First-principles data

r²SCAN+rVV10 predicts that VTcCl6 (P31m) has a volume of 23.6 Å³ per atom.

HSE06 hybrid DFT gives potassium plumbate (K₂PbO₃) (Cmc2₁, No. 36) a calculated band gap of 2.74 eV.

DFT (PBEsol) gives SmCd3 (P63/mmc) a density of 8.78 g/cm³ and a states at Fermi level of 0.52 per eV per atom.

DFT (PBE) predicts that LiAu₃Sn₄ (P6₃mc, No. 186) has a formation energy of -0.29 eV per atom.

r2SCAN meta-GGA predicts that K₂PdAs₂ (Cmcm, No. 63) has a density of 3.94 g/cm³ and a cohesive energy of 2.94 eV/atom.

r2SCAN meta-GGA gives Sr₃Lu₂O₂F₈ (C2/m, No. 12) a density of 5.96 g/cm³ and a cohesive energy of 5.94 eV/atom.

r²SCAN+U gives CoCr₂O₇ (Cmcm, No. 63) a density of 2.80 g/cm³ and an energy above competing phases of 14 meV/atom.

r2SCAN meta-GGA gives CaYNi₄Si₄ (P4/mmm, No. 123) a density of 5.29 g/cm³, an energy above competing phases of 2 meV/atom, a cohesive energy of 5.11 eV/atom and a states at Fermi level of 0.53 per eV per atom.

r2SCAN meta-GGA gives Y₂CoGa₈ (P4/mmm, No. 123) a formation energy of -0.48 eV per atom.

DFT (PBE) predicts that cesium copper trichloride (CsCuCl₃) (Pbcn, No. 60) has a net magnetic moment of 0.00 μB per atom.

r2SCAN meta-GGA predicts that KPtO2 (Cmcm) has a formation energy of -1.06 eV per atom.

r²SCAN+rVV10 predicts that KCd₄Sb₃ (R3̄m, No. 166) has a shear modulus of 16 GPa and a Young's modulus of 41 GPa.

HSE06 hybrid DFT predicts that PtGeI₆ (R3, No. 146) has a calculated band gap of 1.12 eV.

r2SCAN meta-GGA predicts that Ba₂AuBi₂ (Ibam, No. 72) has a density of 7.57 g/cm³, an energy above competing phases of 122 meV/atom, a cohesive energy of 3.29 eV/atom and a states at Fermi level of 0.52 per eV per atom.

PBEsol+DMFT at 600 K gives Mn₂TlAsTe (I4mm, No. 107) (double counting: following, kelvin: 600) a magnetic ions' share of the states at the poorer edge of the gap by DMFT, taken as 0 if there is no gap or a wide band sets it of 19 %.

r2SCAN meta-GGA gives NiTi₃N₄ (Pm3̄m, No. 221) a formation energy of -1.47 eV per atom.

r²SCAN+rVV10 gives Rb₂PtC₂ (P3̄m1, No. 164) a bulk modulus of 43 GPa.

DFT (PBE) gives Ti₃TlN (Pm3̄m, No. 221) a density of 8.05 g/cm³, an energy above competing phases of 40 meV/atom, a cohesive energy of 5.38 eV/atom and a states at Fermi level of 0.82 per eV per atom.

r²SCAN+rVV10 gives KIn₂Br₃ (Cmcm, No. 63) a density of 4.31 g/cm³, an energy above competing phases of 34 meV/atom and a cohesive energy of 2.90 eV/atom.

r²SCAN+rVV10 predicts that Zr₂Te₃Cl₄ (P1, No. 1) has a density of 4.25 g/cm³, an energy above competing phases of 101 meV/atom and a cohesive energy of 4.22 eV/atom.

r2SCAN meta-GGA gives Mg2Ni2H (P4/mmm) (element: H) an energy above rivals once emptied of H of 54 meV per atom.

r2SCAN meta-GGA predicts that Ta₂Re₂Si (P3̄m1, No. 164) has a net magnetic moment of 0.00 μB per atom.

r2SCAN meta-GGA gives W₂BeB₂ (P4/mbm, No. 127) a formation energy of -0.26 eV per atom.

diffusion Monte Carlo on cohesion (with LDA's fixed nodes, against r²SCAN) predicts that lithium borocarbide (LiBC) (P6₃/mmc, No. 194) has a correction by diffusion Monte Carlo to the cohesive energy of -0.07 eV per atom.

a learned potential, harmonic, on a structure that the potential relaxed and DFT didn't predicts that NaVF₃ (R3, No. 146) has a lowest optical phonon at Γ (negative if imaginary) by a learned potential of 31 cm⁻¹, a highest phonon at Γ without the LO shift by a learned potential of 505 cm⁻¹, a lowest phonon among the waves that double the cell (negative if imaginary) by a learned potential of -27 cm⁻¹, a most imaginary phonon (negative, or 0 if there is none) by a learned potential of -27 cm⁻¹ and a top of the phonon spectrum by a learned potential of 543 cm⁻¹.

r²SCAN0 predicts that beryllium chloride (BeCl₂) (I2₁3, No. 199) has a calculated band gap of 9.08 eV.

HSE06 hybrid DFT gives ordered CsAu₂Sb₀.₅P₀.₅ (I4̄m2, No. 119) a calculated band gap of 1.81 eV.

r2SCAN meta-GGA predicts that Rb₂PdC₂ (P3̄m1, No. 164) has a bulk modulus of 34 GPa.

r²SCANh gives ZnBe₂N₂ (P4̄m2, No. 115) a net magnetic moment of 0.00 μB per atom.

r²SCANh gives Li₂In₂SiS₆ (Cc, No. 9) a calculated band gap of 3.30 eV. Experiment gives it a band gap of 3.61 eV.

DFT (PBE) predicts that YInO₂ (P6₃mc, No. 186) (no spin) has a formation energy of -2.32 eV per atom.

r2SCAN meta-GGA gives Sr2Ge5S12 (P1) a formation energy of -0.78 eV per atom.